Crystal & Symmetry & Theory & Cell volume per atom [Å³ per atom] \\
\hline
hexagonal Ba2PdCuP2 & P-6m2 & DFT-PBEsol & 23.0 \\